Computed values

r²SCAN on r²SCAN+rVV10 geometries gives intact adsorbed SiH(NMe2)3 on TiN(100) (clean surface) (areal coverage of 0.86 per square nanometer) a work function with the adsorbate of 2.42 eV.

r²SCAN on r²SCAN+rVV10 geometries predicts that reacted SnCl4 (split into Cl3Sn (on Ir) and Cl (on Ir)) on pristine Ir(111) (areal coverage of 0.98 per square nanometer) (remark: other products may be lower) has a work function with the adsorbate of 5.20 eV.

r²SCAN on r²SCAN+rVV10 geometries gives reacted COS (split into CO (on Ru) and S (on Al and Ru)) on RuAl(110) (clean surface) (areal coverage of 1.00 per square nanometer) (remark: other products may be lower) a work function with the adsorbate of 5.19 eV.

r²SCAN on r²SCAN+rVV10 geometries predicts that reacted SiCl4 (split into Cl3Si (on Ni and Si) and Cl (on Si)) on bare NiSi(010), in the setting Pnma, whose b is the shortest axis (coverage 0.89 per nm²) (remark: the thin slab distorts; the surface is metastable, as it has a lower form; other products may be lower) has a work function with the adsorbate of 4.98 eV.

r²SCAN on r²SCAN+rVV10 geometries gives intact adsorbed iPrOH on O(2×2)/Ru(0001) surface with hcp-site O at 1/4 ML coverage (areal coverage of 0.99 per square nanometer) a work function with the adsorbate of 4.24 eV.

r²SCAN on r²SCAN+rVV10 geometries predicts that intact adsorbed HfBr4 on Mo(110)-(2×1) with 0.5 ML of O in threefold hollow sites (areal coverage of 0.89 per square nanometer) (remark: partly dissociated, with a bond stretched by over 18%) has a work function with the adsorbate of 5.24 eV.

r²SCAN on r²SCAN+rVV10 geometries gives intact adsorbed HfCl4 on bare Rh(111) (coverage 1.01 per nm²) a work function with the adsorbate of 5.49 eV.

r²SCAN on r²SCAN+rVV10 geometries predicts that intact adsorbed MoF6 on NiAl(110) (clean surface) (areal coverage of 1.08 per square nanometer) (remark: partly dissociated, with a bond stretched by over 18%) has a work function with the adsorbate of 5.88 eV.